DFT results

[r2SCAN] rhombohedral Hf2Ti2VN5 (space group R-3m), neutral N vacancy (next to 3 Ti and 3 V), supercell size: 40 atoms: mean outward NN displacement Δr around the defect = 0.079 angstrom, largest atomic shift in the host crystal = 0.099 angstrom
[r2SCAN] HfMnIr2 (space group Fm-3m), neutral Mn-on-Ir antisite, 32-atom cell: mean outward NN displacement Δr around the defect = 0.032 angstrom, largest atomic shift in the host crystal = 0.043 angstrom
[r2SCAN] tetragonal TiIn3 (space group I4/mmm), neutral antisite In on the Ti sublattice, supercell size: 36 atoms: mean outward NN displacement Δr around the defect = 0.066 angstrom, largest atomic shift in the host crystal = 0.096 angstrom
[r2SCAN] Ti3AsN (space group Cmcm), neutral N-on-As antisite, 30-atom cell: mean outward NN displacement Δr around the defect = -0.114 angstrom, largest atomic shift in the host crystal = 0.166 angstrom
[r2SCAN] monoclinic Zn7Al (space group C2/m), neutral Al vacancy, supercell size: 32 atoms: mean outward NN displacement Δr around the defect = -0.056 angstrom, largest atomic shift in the host crystal = 0.077 angstrom
[r2SCAN] cubic RhF3 (rhodium trifluoride) (space group Fd-3m), neutral Rh vacancy, supercell size: 32 atoms: mean outward NN displacement Δr around the defect = 0.046 angstrom, largest atomic shift in the host crystal = 0.132 angstrom
[r2SCAN] cubic Nb6WAl (space group Pm-3), neutral antisite Nb on the W sublattice, supercell size: 32 atoms: mean outward NN displacement Δr around the defect = 0.027 angstrom, largest atomic shift in the host crystal = 0.028 angstrom
[r2SCAN] tetragonal MoCo3Si5 (space group I-4m2), neutral antisite Si on the Co sublattice (next to 8 Si), supercell size: 36 atoms: mean outward NN displacement Δr around the defect = 0.159 angstrom, largest atomic shift in the host crystal = 0.178 angstrom
[r2SCAN] IrRhCo2 (space group I-4m2), neutral Co-on-Ir antisite, 36-atom cell: mean outward NN displacement Δr around the defect = -0.034 angstrom, largest atomic shift in the host crystal = 0.059 angstrom
[r2SCAN] hexagonal Nb2Cu3Al (space group P6_3/mmc), neutral antisite Cu on the Al sublattice, supercell size: 36 atoms: mean outward NN displacement Δr around the defect = -0.017 angstrom, largest atomic shift in the host crystal = 0.023 angstrom
[PBEsol] Mg2InVO6 (space group R3), neutral V vacancy, 40-atom cell: mean outward NN displacement Δr around the defect = 0.392 angstrom, largest atomic shift in the host crystal = 0.419 angstrom
[r2SCAN] tetragonal Mn3O4 (manganese(II,III) oxide) (space group I4_1/a), neutral O vacancy, supercell size: 28 atoms: mean outward NN displacement Δr around the defect = -0.049 angstrom, largest atomic shift in the host crystal = 0.353 angstrom